{"formula": "a bilayer of MoSiGeN4 (N-Si-N-Mo-N-Ge-N from the bottom) on MoSiGeN4 (N-Ge-N-Mo-N-Si-N from the bottom) midway between AbBcBbA BaAcAaB and AbBcBbA CbBaBbC stacking", "case": "sites lettered from the bottom, anions in capitals", "xc": "HSE06-D3(BJ) on r²SCAN+rVV10 geometries", "remark": "not checked against measurements; sensitive to the layer spacing, which this method didn't relax", "E − E(AbBcBbA BaAcAaB) [meV per unit cell]": 60.30}
{"formula": "hydroxylated (101) face of α-cristobalite (SiO₂) bearing 4.9 Q³ silanols per nm²", "case": "etch step (*O)3SiF + H2O(g) → (*O)2SiF(OH) + *OH (H2O breaking the Si-O back bond; biaxially strained by -4%), lateral cell size: 1.50 nm²", "xc": "HSE06-D3(BJ)//r²SCAN+rVV10", "remark": "r2SCAN+rVV10 missed its lab check on barriers", "Ea (from the adsorbed state) [eV]": 1.91, "ETS (relative to separated reactants) [eV]": 1.25, "activation energy of the reverse reaction [eV]": 1.48}
{"formula": "amorphous SiCN:H with a hydrogen content of 21 at.% (simulation cell Si₄₆N₃₂C₂₆H₂₈)", "case": "reaction Si-H + H2 → Si-H + H2 of one molecule with one Si-H bond, at one Si–H bond of length 1.47 Å chosen for a low saddle-point energy, with nearest neighbours 1 H, 2 N and 1 C for the attacked atom and 1 Si for the leaving atom", "xc": "rev-vdW-DF2 on r²SCAN+rVV10 geometries", "remark": "the same calculation in r2SCAN+rVV10 missed its lab check on reaction energies; the glass is a bond-switching model; this glass's gap and easiest reactions may be those of defects; an exchange, so it measures only a rearrangement of the glass", "E_products − E_reactants (free molecule and empty glass as reactants, byproduct removed to the gas phase) [eV]": 0.00}
{"formula": "the gas-phase ligand exchange PtCl2(CO)2 + GeH4 → PtHCl(CO)2 + GeH3Cl", "xc": "ωB97X-D3(BJ)", "298 K reaction entropy at 1 bar [J/(mol K)]": 28.2, "ΣZPE(products) − ΣZPE(reactants) [kJ/mol]": 3.7}
{"formula": "cubic yttrium(III) oxide", "case": "(N_O–Hᵢ) defect complex, charge +1, spin 1/2, about C1 symmetry, nucleus: O with 4 Y at 2.25 to 2.34 Å, 3.02 Å from the atom with the most spin", "xc": "HSE06", "remark": "this charge is never the stable one", "isotropic ¹⁷O HFCC [MHz]": -2.42, "axial component of the ¹⁷O hyperfine tensor, (A∥ − A_iso)/2 [MHz]": -2.87, "¹⁷O nuclear quadrupole coupling e²Qq/h [MHz]": -1.08, "EFG asymmetry parameter η": 0.50, "local spin population from Voronoi analysis [electrons]": 0.016, "p-orbital spin population in the atom's PAW sphere [electrons]": 0.014}
{"formula": "the aqueous cleavage of the Si-H bond of SiH-H on an edge of a ten-atom cage cut from silicon and capped with H, as on a (100) face (a cluster model of silicon) by OH⁻ with N(CH3)4⁺", "case": "3 further explicit waters, etchant at 1 mol/L, its parts already together, associative path", "xc": "ωB97M-V/SMD//B3LYP-D4", "remark": "this method missed its lab check", "relative Gibbs energy of the pre-reactive complex (25 °C, separated reactants as zero) [kJ/mol]": 25.0, "Gibbs free energy of the first transition state (Si-O bond formation) relative to the separated reactants at 25 °C [kJ/mol]": 42.8, "relative free energy ΔG of the adduct IM1 at 25 °C (separated reactants taken as zero) [kJ/mol]": 9.8, "relative free energy of TS2 at 25 °C (Si-H cleavage, separated reactants taken as zero) [kJ/mol]": 51.0, "relative free energy of the bond-cleaved second intermediate bearing a new group on its center (25 °C, sum of isolated reactants set to zero) [kJ/mol]": 44.7, "Gibbs energy ΔG of the post-reactive complex relative to the reactants at infinite separation (25 °C) [kJ/mol]": -59.2}
{"formula": "bare wurtzite ZnO(10-10)", "case": "ordered monolayer of the carboxylic acid C7H5F9O2 (R-COOH → RCOO* + H*, R = 1H,1H,2H,2H-perfluorohexyl, H* on a surface anion), 2.39 molecules per nm², 2 per cell", "xc": "BEEF-vdW on rev-vdW-DF2 geometries", "remark": "this kind of calculation missed its lab check; such changes were mostly too negative", "vacuum level shift ΔE_vac on coating, excluding band bending [eV]": 0.41}
{"formula": "amorphous In-Ga-Zn oxide (In:Ga:Zn = 3:2:1)", "case": "Ga atom (bonded to 5 O; 3.53 Å from the defect) at an O vacancy with one H 3.5 Å away (charge -1; as H on metal; the missing O was bonded to 1 Ga and 3 Zn; the metals nearest to the vacant site are Zn at 1.5 Å, Ga at 1.7 Å, Zn at 2.0 Å, In at 3.3 Å and Ga at 3.5 Å)", "xc": "r²SCAN", "remark": "not checked against measurements; a learned potential made the glass; metals trap two of the electrons, and in HSE06 such forms are almost never as stable as charge +1; without the cell's charged background, about 0.2 eV higher per unit of positive charge; with the core hole its sign may differ", "Ga 1s BE shift (initial state only) vs. mean Ga BE of the defect-free film [eV]": -0.13, "initial-state Ga 1s core-level binding energy shift relative to the same atom in the defect-free structure [eV]": 0.16}
{"formula": "theta-aluminium oxide", "case": "Coᵢ migration, path: the lowest for long-range travel along one line, charge 0", "xc": "r²SCAN", "remark": "a rival form or path lies close; the supercell may bias an open shell's anisotropy; not checked against measurements", "lowest eigenvalue of the saddle-point elastic dipole tensor relative to the orientation-averaged ground state (positive for lattice expansion) [eV]": -4.1, "intermediate principal component of the activation elastic dipole, saddle point minus orientation-averaged ground state (positive if it expands the crystal) [eV]": -1.3, "highest principal value of the activation elastic dipole tensor (saddle point minus orientation-averaged ground state, positive for expansion) [eV]": 5.8}
{"formula": "cluster of 6 Zn atoms on the bare RuO₂(110) surface", "case": "unreacted with the surface", "xc": "PBEsol", "remark": "the same calculation in r2SCAN+rVV10 missed its lab check; the slab's magnetism may be an artefact", "relative energy of the upright or heaped isomer with respect to the flat-lying isomer [eV]": 0.44}
{"formula": "wurtzite-phase Ga₀.₆₇Sc₀.₃₃N(0001) layer between two copper (111) contacts held at the same potential", "case": "sharp-interface monodomain model, 8 cation planes, ordered supercell with zigzag minority-cation chains, Cu (fcc, Fm-3m) strained to the film's in-plane cell", "xc": "RPBE on r²SCAN+rVV10 geometries", "remark": "the same calculation in r2SCAN+rVV10 missed its lab check; includes any change in the interface's bonding", "n-type SBH difference between polarization states (away from minus toward the electrode) [eV]": -0.02}
{"formula": "SiMe2(NMe2)2 adsorbed on bare Pd(111)", "case": "intact molecule, surface coverage 0.95 nm^-2", "xc": "r²SCAN+rVV10", "Q_Bader(adsorbate), net [e]": 0.21, "ΔΦ_ads [eV]": -1.87}
{"formula": "wet chemical oxidation of the Si-Ge bond in SiGe (cluster model Si(OH)F₂-GeH₃) by aqueous H₂O₂", "case": "with 3 extra water molecules treated explicitly, 1 mol L⁻¹ etchant, oxidation via a multistep mechanism", "xc": "LC-ωPBE-D3(BJ)/SMD//B3LYP-D4", "remark": "this method missed its lab check", "relative Gibbs energy of the pre-reactive complex (25 °C, separated reactants as zero) [kJ/mol]": 26.7, "Gibbs free energy change for forming the intermediate adduct from the separated reactants at 25 °C [kJ/mol]": 51.5, "ΔG(TS2) vs. separated reactants (Ge–O forming, Si–Ge and O–O breaking, H transfer, 25 °C) [kJ/mol]": 85.4, "Gibbs energy ΔG of the post-reactive complex relative to the reactants at infinite separation (25 °C) [kJ/mol]": -447.6}
{"formula": "clean GaAs(110)", "case": "recoil ejection of As from the surface, PKA: outermost As, 3 As-Ga bonds to the surface, recoil energy 10.06 eV at polar angle 50° from the outward normal, random unblocked azimuth, 1.35 nm² cell, 0 K, single MD trajectory", "xc": "r²SCAN molecular dynamics", "force on arsenic directed back towards the surface at 15.84 fs [eV/Å]": -0.12, "force on arsenic directed back towards the surface at 32.37 fs [eV/Å]": 0.98, "force on arsenic directed back towards the surface at 48.48 fs [eV/Å]": 1.19, "force on arsenic directed back towards the surface at 65.7 fs [eV/Å]": 1.41, "force on arsenic directed back towards the surface at 86.68 fs [eV/Å]": 1.24, "force on arsenic directed back towards the surface at 112.17 fs [eV/Å]": 0.96}
{"formula": "Si–N bond cleavage by aqueous H₂F₃⁻ in the silicon nitride cluster model Si(OH)₃-NHSi(OH)₃", "case": "associative alternative to the lowest reaction path identified, at 1 M etchant with 3 more explicit waters", "xc": "ωB97M-V/SMD//B3LYP-D4", "remark": "this method missed its lab check; ωB97M-V's Si-N barriers are far below those from measured etch rates", "ΔG‡ at 25 °C (maximum rise in G from the reactants or any prior minimum) [kJ/mol]": 39.2}
{"formula": "cyclo[CH₂CH₂CH₂CH₂CH₂]* → cyclo[CH₂CH₂CH₂CH₂CH]* + H* on the Si/Ti-terminated C54-TiSi₂(131) surface (axes a < b < c)", "xc": "r²SCAN+rVV10//rev-vdW-DF2", "remark": "not checked against measurements", "reaction energy relative to isolated adsorbed species, without coadsorbate interactions [eV]": 0.14}
{"formula": "HfZrO4", "sg": "Pc", "case": "N on O's site next to Y on Zr's site, an ordered alloy, in its lowest form at each charge", "xc": "HSE06", "remark": "not checked against measurements", "minimum principal component of the elastic dipole tensor for q = 0 (positive = expansive) [eV]": 4.1, "middle principal value of the elastic dipole tensor Pij at q = 0 (positive = expands the crystal) [eV]": 16.1, "maximum eigenvalue of the elastic dipole tensor Pij for q = 0 (positive = expansive) [eV]": 21.9}
{"formula": "uncovered (110) face of tantalum", "case": "Si atom (in SiH3; bonded to 3 H, and to 3 Ta of the surface) of the adsorbed product of the step SiH4 → SiH3* + H*, adsorbate coverage of 0.81 per nm²", "xc": "PBEsol ΔSCF on r²SCAN+rVV10 geometries", "remark": "its lab check passed, but had no case like this; the product may have lower forms", "Si 2p3/2 core-level binding energy relative to EF (calibrated against one experimental peak) [eV]": 99.54}
{"formula": "rutile titania", "sg": "No. 136", "case": "(Mg_Ti–Hᵢ) defect complex, charge -1, C1 symmetry, local vibrational mode: the 2nd highest of 2, a bend or wag of H across its bond to O", "xc": "r²SCAN", "remark": "the perfect host has unstable modes in r2SCAN", "¹⁶O → ¹⁸O isotope shift of the harmonic frequency for an O atom 0.97 Å from the defect H atom [cm⁻¹]": -1.8}
{"formula": "oxygen interstitial close to the amorphous ZrO₂/amorphous Al₂O₃ interface", "case": "in a-ZrO₂, 4.4 Å from interface 2, nearest neighbours 2 O + 1 Zr (q = +2) and 3 Zr (q = -2)", "xc": "HISS", "remark": "one site in one model; includes a wider rearrangement of the stack; the defect moves or rebonds away from this site; its depth differs with its charge; the same calculation in HSE06 missed its lab check", "Hubbard U of the defect level, U_eff, with q = -1 as the middle charge state [eV]": -0.41}
{"formula": "nitrided Si(001)/SiO₂ stack", "case": "O atom (bonded to 2 Si at 1.62 to 1.64 Å with an angle of 129°; 2.8 Å from the defect's centre; 4.9 Å into the amorphous SiO2 from the interface) at a Si dangling bond (backed by three O) with added OH (charge 0; 5.4 Å into the amorphous SiO2 from the interface) in a stack", "xc": "HSE06 ΔSCF", "remark": "atoms' shifts narrowly missed their lab check; one small model of the interface", "core-level shift (CLS) of O 1s from its mean binding energy inside the pristine (defect-free) amorphous SiO₂ [eV]": 0.38}
{"formula": "amorphous In-Ga-Zn-O (In:Ga:Zn = 1:2:1)", "case": "O atom (bonded to 1 In and 2 Ga; 3.58 Å from the defect) at interstitial H (charge -1; as H on metal; nearest metals Ga at 1.6 Å, Ga at 2.7 Å, Zn at 2.7 Å, Zn at 3.0 Å and Zn at 3.3 Å)", "xc": "LAK on r²SCAN geometries", "remark": "such values missed their lab check; a learned potential made the glass; usually not the lowest form at this charge", "C_Q(¹⁷O) [MHz]": 4.65}
{"formula": "regular Si atom (as a self-trapping site) near the interface of SiO2 on Si3N4", "case": "2.4 Å deep in the a-Si₃N₄ layer measured from interface 1, bonded to 4 N", "xc": "TASK", "remark": "one site in one model; the same calculation in HSE06 missed its lab check", "0/-1 trap level above the valence band edge of amorphous Si₃N₄ [eV]": 2.92}
{"formula": "post-reactive complex for TiBr₄ + Ga(CH₃)₃ → Ti(CH₃)Br₃ + Ga(CH₃)₂Br (ligand exchange, gas phase)", "case": "singlet spin state", "xc": "ωB97X-D3(BJ)", "entropy difference ΔS vs. free reactants (298 K, 1 bar) [J/(mol K)]": -151.7, "length of the additional Br-Ga bond between the two reactants [Å]": 2.51, "Br-Ga Mayer bond order (extra bond between the reactants)": 0.48, "Hirshfeld fragment charge (first reactant) [e]": -0.09}